r2SCAN meta-GGA run on Mg4RhAg3 (P4/mmm) finished: interband ε2 at 3 eV = 6.4, interband ε2 at 5 eV = 3.1
r2SCAN meta-GGA run on LaZnIn3 (I-4m2) finished: interband ε2 at 0.5 eV = 59, interband ε2 at 0.75 eV = 45, interband ε2 at 1 eV = 49, interband ε2 at 1.25 eV = 34, interband ε2 at 1.5 eV = 28, interband ε2 at 2 eV = 29
r2SCAN meta-GGA run on NaAmS2 (R-3m) finished: interband ε2 at 0.5 eV = 4.0, interband ε2 at 0.75 eV = 5.6, interband ε2 at 1 eV = 1.1, interband ε2 at 1.25 eV = 0.78, interband ε2 at 1.5 eV = 0.21, interband ε2 at 2 eV = 1.2
r2SCAN meta-GGA run on Hf6AlSn2 (P-62m) finished: interband ε2 at 3 eV = 11, interband ε2 at 5 eV = 9.3